compound; case; theory; remark; ΔE_seg for the lowest-energy segregation site, bulk CuAl₂ substitutional reference (negative = attractive) [eV]
substitutional Si on an Al site at the metastable Al-terminated θ-CuAl₂(001)/Ta-terminated WC-type TaN(0001) coincidence interface; areal solute density 1/1.08 nm⁻², commensurate 3:15 surface cells, θ = 15°, ε(TaN) = 0.1%, -3.7%; RPBE; "not checked against measurements; an idealized interface, with no sites tried inside the TaN; the clean interface may be only metastable"; -0.34
substitutional Ag on the Al sublattice at the Σ5 (310)/[001] STGB in θ-CuAl₂; solute concentration at the boundary of 1 atom/0.91 nm²; r2SCAN; not checked against measurements; -0.49